Simulation summary

Compound, Symmetry, Method, Remark, Heat of formation [eV/atom]
CuGaSSe, P3m1, DFT (PBE), doubtful: it includes the strain energy of another functional's geometry, -0.39